According to HSE06, triclinic Hf4Ti11WO32 [P1, #1] has a calculated band gap of 1.21 eV. According to r2SCAN+rVV10, the (105) tetragonal Bi4Cu8O4S7 surface [I-4m2, #119] has a γ_surf of 0.76 J m⁻². According to r2SCAN, hexagonal Re5B6 [P6_3/mmc, #194] has a shear modulus μ of 260 GPa and a modulus of elasticity in tension of 630 GPa. At the PBEsol level, cubic Ba2CaOsO6 [Fm-3m, #225] shows a shear modulus μ of 61 GPa and a modulus of elasticity in tension of 157 GPa. At the B3LYP level, triclinic PrCu16Zn7AlGe7S32 [P1, #1] shows a formation energy of -0.67 eV atom⁻¹. At the r2SCAN level, triclinic Mg3Ga4Al2Te12 [P1, #1] shows a B0 of 24 GPa. According to r2SCAN, tetragonal Ti2TaMoC4 [I-4m2, #119] has a shear modulus μ of 224 GPa and a modulus of elasticity in tension of 540 GPa. At the HSE06 level, monoclinic gallium(III) sulfide shows a calculated band gap of 2.96 eV. When it is measured, the band gap is 3.2 eV. According to r2SCAN+rVV10, monoclinic InGa2Te3 [C2/m, #12] has a ρ of 5.19 g/cm^3, an energy above the lowest-energy combination of other phases of 13 meV atom⁻¹ and a crystal binding energy relative to isolated atoms of 3.10 eV atom⁻¹. According to r2SCAN+rVV10, against HSE06's band edges, a H interstitial in triclinic Be3B7N7Te3 [P1, #1] has a defect formation energy of interstitial hydrogen in the +1 charge state for EF at the top of the valence band of 1.03 eV. At the LDA level, trigonal Ir2Pd [P-3m1, #164] shows a formation energy of 0.01 eV atom⁻¹. At the r2SCAN level, the (21-30) hexagonal CaMgPCl surface [P6_3mc, #186] shows a γ_surf of 0.70 J m⁻². At the r2SCAN+rVV10 level, monoclinic Ag2ZnSnTe3S [Cm, #8] shows a calculated band gap of 0.00 eV. According to r2SCAN+rVV10, monoclinic NaAgMgSnO4 [P2_1/c, #14] has a calculated band gap of 1.85 eV. At the r2SCAN level, the (010) triclinic Sr24MnNbW6N32 surface [P1, #1] (non-spin-polarized) shows a γ_surf of 0.93 J m⁻². At the r2SCAN+rVV10 level, LaThC2 [R-3m] shows a calculated band gap of 0.00 eV. At the the study of doping limits (r2SCAN, against HSE06's band edges) level, trigonal GeSi11C12 [P31m, #157] shows an EF − EV at the p-type doping limit of -0.53 eV and an n-type doping limit (E_CBM − EF) of -0.88 eV. At the r2SCAN+rVV10 level, K2PbSnBr2Cl4 [P21/m] shows a total magnetic moment per atom of 0.00 μ_B/atom. At the r2SCAN level, trigonal Rb4V2O7 [P-3m1, #164] shows a total magnetic moment per atom of 0.00 μ_B/atom. According to r2SCAN+U+rVV10, the (001) monoclinic Fe2Cr3O12 surface [C2/c, #15] has an ionisation energy of 8.20 eV. According to r2SCAN, the (1110) orthorhombic NbNi6IrPt3ZnAl8 surface [Imm2, #44] (remark: on the NbNi3IrPtZnAl4 side of (1 1 10), C next to Nb, H to Ir) has a r2SCAN energy of CH4 fragments coadsorbed on neighboring sites of -0.36 eV. At the r2SCAN+rVV10 level, the (110) triclinic CNS2F5 surface [P-1, #2] shows a γ_surf of 0.13 J m⁻². At the r2SCAN level, MnPt4 [I4/m] shows a B0 of 227 GPa. At the r2SCAN+rVV10 level, rhombohedral bismuth arsenide (BiAs) [R3, #146] shows a volume of 30.0 A^3/atom.